We ran r2SCAN on the half-Heusler RhThSb(100) surface and found that its E_surf is 1.10 J/m².
We ran r2SCAN on the (310) surface of cubic Ta3Sn intermetallic in Pm-3n and found that its E_vac − EF is 4.12 eV.